First-principles data

We ran transition-state theory on rev-vdW-DF2//r2SCAN+rVV10 on H2 adsorbed on a full inhibitor layer of trimethoxy(propyl)silane (bound by Si(nPr)(OMe)3 + H* → SiC5H13O2* + CH4O; 1.8 per nm²) on TiN(111) surface with a full O monolayer at bulk-continuation N sites, one in three O present as O-H (surface cell area 1.62 nm², p = 10 Pa) (remark: r2SCAN+rVV10 missed its lab check on layers' densities and losses) and found that its log10 of the equilibrium fractional coverage by the intact molecule, ignoring reactions (250 °C) is -7.6.
We ran rev-vdW-DF2//r2SCAN+rVV10 on the reaction C8H20NSi* → CH2* + C7H18NSi* at a full inhibitor layer of butyl(dimethylamino)dimethylsilane (bound by SiMe2(nBu)(NMe2) → SiC8H20N* + ½ H2; 1.9 per nm²) on Ru(0001) (clean surface) (1.57 nm² periodic slab model) (remark: r2SCAN+rVV10 missed its lab check on layers' densities and losses; the products may lie far above their lowest places) and found that its reaction energy (to the adsorbed products) is -0.25 eV.
When the reaction MoCp2H2 → MoH(C5H5)2* + H* (MoCp2H2 = bis(cyclopentadienyl)dihydridomolybdenum) at a full inhibitor layer of aniline (bound by aniline → C6H6N* + ½ H2; 2.7 per nm²) on W(110) (clean surface) (surface cell area 1.48 nm², p = 10 Pa) is calculated with transition-state theory on optB88-vdW//r2SCAN+rVV10 (remark: not checked against measurements; a higher saddle may lie on the way; from a constrained structure, not a true saddle; other bonds change too; the inhibitors move aside, over an unknown barrier; the top may be a constrained point on the way into the layer; with estimated vibrations), the Arrhenius activation energy of the reaction from the adsorbed state (250 °C) is 1.23 eV, the log10 of the rate constant of the reaction from the adsorbed state in s⁻¹ (250 °C) is 0.2 and the log10 of the reaction probability per collision (250 °C) is -8.4.
We ran transition-state theory on r2SCAN+rVV10 on bis(cyclopentadienyl)cobalt adsorbed on Mo(110) (clean surface) (surface cell area 1.12 nm², p = 10 Pa) (remark: crowded by its periodic images; the adsorbed molecule has a nearly broken bond) and found that its log10 of the equilibrium fractional coverage by the intact molecule, ignoring reactions (250 °C) is 0.0.
We ran transition-state theory on optB88-vdW//r2SCAN+rVV10 on the reaction Mo(cht)(CO)3 → Mo(cht)(CO)2* + CO (Mo(cht)(CO)3 = tricarbonyl(cycloheptatriene)molybdenum) on amorphous HfO2 with 6.7 OH per nm² (1.19 nm² cell, gas at 10 Pa) (remark: not checked against measurements; one patch of a glass that a learned potential made) and found that its Arrhenius activation energy of desorption of the gaseous product (250 °C) is 0.20 eV and its log10 of the rate constant of desorption of the gaseous product in s⁻¹ (250 °C) is 12.0.
We ran r2SCAN+rVV10 on the reaction Ir(MeCp)(chd) → Ir(MeCp)* + chd (Ir(MeCp)(chd) = (1,3-cyclohexadiene)(methylcyclopentadienyl)iridium) on OH-terminated amorphous SiO2 (4.1 OH nm⁻²) (1.45 nm² periodic slab model) (remark: one patch of a glass that a learned potential made; the slab has a lower form) and found that its length of the new Ir-O bond in the product is 2.05 Å.
We ran r2SCAN+rVV10 on the reaction MoO2Cl2 → MoO2Cl* + Cl* at a full inhibitor layer of (dimethylamino)trimethylsilane (bound by SiMe3(NMe2) → SiC5H14N* + ½ H2; 1.9 per nm²) on Cu(110) (clean surface) (1.08 nm² periodic slab model) (remark: not checked against measurements; the top may be a constrained point on the way into the layer) and found that its transition-state energy (relative to the separated reactants) is -0.73 eV.